Computed values

Crystal & Symmetry & System & Theory & Remark & Result \\
\hline
PdCu2 & C2/m & at 4 GPa & DFT (r2SCAN) & - & lattice constant a 7.965 Å; unit-cell edge length b 3.761 Å; lattice parameter c 5.154 Å; density 10.41 g cm⁻³; average distance from each atom to its closest neighbor 2.540 Å; shortest Pd nearest-neighbour distance 2.533 Å \\
Ba3CaSbTe2Cl & Immm & - & r2SCAN+D4 & doubtful: it includes the strain energy of another functional's geometry & alloy formation enthalpy from the I4/mmm parent compounds Ba$_4$SbTe$_2$Cl and Ca$_4$SbTe$_2$Cl 41.67 meV atom⁻¹ \\